First-principles data

r²SCAN gives KSrBi2 in C2/m a net spin moment of 0.0 μ_B/atom. the study of doping limits (r2SCAN+rVV10, against HSE06's band edges) gives rhombohedral AlCdSbTe in R3m, #160 an n-type pinning energy below the CBM of 0.40 eV, a p-type doping limit relative to the valence band maximum of 0.29 eV and a lesser of the p-type doping limit above EV and the n-type doping limit below EC of 0.29 eV.